Simulation summary

[DFT (PBEsol)] anatase-type SnO2 (I41/amd), +2.4% biaxial strain in the (001) plane: average electron effective mass = 0.23 m_e; vs lab value: unstrained SnO2 (P42/mnm): electron mass = 0.3 m_e (density-of-states)
[rev-vdW-DF2] B3PAs2 (#44), +1.6% biaxial strain parallel to (100): ΔE vs. the undeformed cell = 7.416 meV/atom, avg. in-plane stress (+ = tension) = 5.472 GPa
[DFT (PBEsol)] Ta6Mo (C2/m), +2% uniaxial strain along [010]: d_max from Mo to its first coordination shell = 2.789 Å, strain averaged over the two transverse directions = -0.690 %
[DFT (PBEsol)] C15 ZrV2 (Fd-3m): length of lattice vector a = 7.264 Å, mass per unit volume = 6.692 g/cm^3, mean nearest-neighbour distance = 2.716 Å; vs lab value: a = 7.445 Å (Cu2Mg type), density = 6.4 g/cm³